Calculated properties

4H-carborundum, sulfur incorporated on the carbon sublattice next to a carbon vacancy (S_C–V_C), on the hexagonal site of C and the quasi-cubic site of C, net spin 1 μB at charge +3 and 0 μB at charge +2 | HSE06 (remark: the pair isn't bound at some charges; such barriers missed their lab check, and real ones can be far lower) | Marcus-theory energy barrier to electron capture, initial charge +3: 1.72 eV | classical barrier for hole capture at charge state +2 (configuration-coordinate diagram): 0.00 eV | Marcus-theory energy barrier to hole capture, initial charge +2: 0.00 eV